Calculated properties

RhPt5 [C2/m], +3.6% uniaxial strain along [100]; r²SCAN (remark: without LO-TO splitting); top optical phonon: 201 cm⁻¹